Ba3Rh5In (R-3m)
functional: DFT-r2SCAN
mass per unit volume: 8.99 g/cm3
energy relative to the most stable decomposition products: 47 meV per atom
cohesive energy of the solid: 4.21 eV/atom
D(EF): 0.53 per eV per atom

K2CuTaSe4 (P-42m)
functional: DFT-HSE06
magnetic moment per atom: 0.00 μ_B/atom

Li7Zn2Si (Imma), no spin
functional: DFT-r2SCAN
mass per unit volume: 2.09 g/cm3
cohesive energy of the solid: 1.97 eV/atom
D(EF): 0.255 per eV per atom

BaVO2N (P4mm)
functional: r2SCAN+rVV10
mass per unit volume: 5.87 g/cm3
cohesive energy of the solid: 5.92 eV/atom

KRh3O6 (P-31m)
functional: DFT-r2SCAN
remark: the magnetic order is undecided
maximum local magnetic moment: 0.16 μ_B
saturation magnetization: 0.06 T
magnitude of the spin polarization at the Fermi level: 54 %
E(lowest non-FM order) − E(FM): 2 meV per magnetic atom

SrYAgS3 (C2/m)
functional: r2SCAN+rVV10
magnetic moment per atom: 0.00 μ_B/atom

Mn2SnO6 (P4_2/mnm)
functional: DFT-PBE
mass per unit volume: 5.73 g/cm3
energy relative to the most stable decomposition products: 57 meV per atom
cohesive energy of the solid: 4.90 eV/atom

ThTi2N4 (R-3m)
functional: DFT-r2SCAN
volume: 13.5 Å^3/atom

Tl2MgSnSe4 (P4_2/mcm)
functional: r2SCAN+rVV10
mass per unit volume: 6.38 g/cm3
cohesive energy of the solid: 3.29 eV/atom

Li2Zr5N7 (R3m)
functional: DFT-r2SCAN
volume: 11.6 Å^3/atom

CeTi2O6 (C2/c)
functional: DFT-r2SCAN
mass per unit volume: 5.20 g/cm3
energy relative to the most stable decomposition products: 40 meV per atom
cohesive energy of the solid: 6.79 eV/atom

CsFeF3 (I4/mcm)
functional: r2SCAN+U
magnetic moment per atom: 0.00 μ_B/atom
observed: CsFeF3 (6H, P63/mmc): saturation moment per atom 0.28 μB

LiTi2Pt3As3 (Imm2)
functional: DFT-r2SCAN
E_form: -0.89 eV/atom

MgAl7P7Te (Pmc2_1)
functional: DFT-r2SCAN
volume: 21.9 Å^3/atom

ordered Cd0.5Zn0.5Cl2 (C2/m)
functional: r2SCAN+rVV10
mass per unit volume: 3.88 g/cm3
energy relative to the most stable decomposition products: 17 meV per atom
cohesive energy of the solid: 2.79 eV/atom

KHfO2F (P4/mmm)
functional: HSEsol
theoretical direct band gap: 5.22 eV
mass per unit volume: 6.39 g/cm3